Computed values

* amorphous HfO2 with 6.7 OH/nm², tetrakis(dimethylamido)hafnium adsorbed, 1.19 nm² slab cell, gas phase at 10 Pa: transition-state theory on optB88-vdW//r2SCAN+rVV10 (remark: not checked against measurements; includes a rearrangement of the surface; one patch of a glass that a learned potential made) log10 of the fractional coverage of physisorbed or chemisorbed intact molecules in equilibrium with the gas at 250 °C, not counting reactions -0.8
* silicon (100)-(2×1) with a single hydrogen on each dimer atom, etch step H2O2(g) → H2O (near the surface, with no covalent bond to it) + O (on its neighbour Si and the site's own Si), with the surface's Si-Si (the named bond) parted (the first reaction of H2O2 near the Si-Si back bond of (*Si)2Si(OH)2; once the site has reacted with 1 H2O), 1.18 nm² supercell: transition-state theory on HSE06-D3(BJ)//r2SCAN+rVV10 with a CCSD(T) cluster correction (remark: r2SCAN+rVV10 missed its lab check on barriers; another bond may react more easily) log10 of the rate per empty site in s⁻¹ for gas-phase reactant at 1 Torr crossing the barrier at 25 °C -8.0, log10 of the rate per empty site in s⁻¹ for gas-phase reactant at 1 Torr crossing the barrier at 250 °C -4.1, log10 of the rate per empty site in s⁻¹ for gas-phase reactant at 1 Torr crossing the barrier at 600 °C -1.8, log10 k_ads→TS (s⁻¹) at 25 °C, adsorbed state as reactant -4.8, log10 k_ads→TS (s⁻¹) at 250 °C, adsorbed state as reactant 2.5, log10 k_ads→TS (s⁻¹) at 600 °C, adsorbed state as reactant 6.5
* the gas-phase dissociative electron attachment e⁻ + Ni(CO)2 → Ni(CO)⁻ + CO: PBE0-D3(BJ)//ωB97X-D3(BJ) (remark: not checked against measurements) thermochemical onset at 0 K 1.33 eV
* AlN(10-10), with one NH2 on each top Al and one H on each top N, reaction N-H* + SiMe3(NMe2) → N-SiMe3* + HNMe2 (first ligand exchange), 0.93 nm² cell: r2SCAN+rVV10 transition-state Bader charge of the reacting H atom 0.48 e, transition-state Bader charge of the reacting Si atom 2.94 e
* missing oxygen atom near the interface of o-Hf0.5Zr0.5O2(100) on a-SiO2, z = 4.4 Å into a-SiO2 (z = 0 at interface 1), bonding neighbors: 2 Si: HSE06 hybrid DFT (remark: one site in one model; not converged with the cell's size; this method missed its lab check) ε(+2/0) − E_VBM (orthorhombic Hf0.5Zr0.5O2) 4.18 eV, transition level below conduction band of orthorhombic Hf0.5Zr0.5O2 (+2/0) 1.38 eV, trap energy ET − EV for the +2/0 transition, with respect to the a-SiO2 valence band 4.64 eV, CTL (+2/0) depth below the a-SiO2 CBM 2.83 eV
* the gas-phase dissociative ionization e⁻ + SiCl3(NEtMe) → SiCl2(NEtMe)⁺ + Cl + 2 e⁻: B2GP-PLYP-D3(BJ)//ωB97X-D3(BJ) (remark: not checked against measurements) thermochemical onset at 0 K 11.19 eV
* a bilayer of α-In2Se3-type In2S3 (fourfold side down) on α-In2Se3-type In2S3 (fourfold side up) sliding from AcBbA BcCaB to AcBbA CaAbC stacking, sites lettered from the bottom, anions in capitals: rev-vdW-DF2 (remark: not checked against measurements) 2D elastic stiffness constant C11 of the monolayer 78.2 N/m, 2D elastic stiffness constant C12 of the monolayer 28.0 N/m
* amorphous In-Ga-Zn oxide (In:Ga:Zn = 2:1:1), O atom (of those within 4 Å) whose 1s level changes most at an O vacancy (charge +2): r2SCAN meta-GGA (remark: such values missed their lab check; a learned potential made the glass; some sites aren't minima in HSE06; some sites include a lasting rearrangement of the glass) 26-site mean of the magnitude of C_Q = eQV_zz/h for O-17 3.63 MHz, minimum magnitude of the ¹⁷O quadrupolar coupling constant C_Q over 26 sites 0.41 MHz, max abs(C_Q) of ¹⁷O over 26 sites 6.45 MHz, spread (1 s.d.) in the absolute value of the nuclear quadrupole coupling constant C_Q of ¹⁷O among 26 sites 1.46 MHz, ¹⁷O C_Q magnitude (mean of the 3 sites with 2 In and 1 Ga neighbors) 5.26 MHz, size of the quadrupole coupling C_Q of ¹⁷O (mean over the 3 sites where it's bonded to 2 In, 1 Ga and 1 Zn) 3.48 MHz